Simulation summary

ZrTi4Se10 (space group P-3m1), neutral Ti vacancy (site 1 of 2), 45-atom cell, from the pure elements
functional: LDA
remark: doubtful: it includes the strain energy of another functional's geometry
formation energy: 6.16 eV

La2AuGe (lanthanum gold germanide) (space group P4/mmm, tetragonal), (110) surface plane, 7.7 Å film
functional: HSE06
remark: doubtful: it includes the strain energy of another functional's geometry
surface energy: 0.72 J/m²

KCrO2 (space group P63/mmc)
functional: PBEsol+DMFT
remark: not the ground state
largest lasting moment of a d shell in the paramagnet: 2.943 μB
largest instantaneous moment of a d shell: 3.078 μB

Mo-Fe-Ga compound MoFeGa (space group P-62m, hexagonal)
functional: PBEsol+DMFT
largest lasting moment of a d shell in the paramagnet: 0.227 μB
largest instantaneous moment of a d shell: 1.817 μB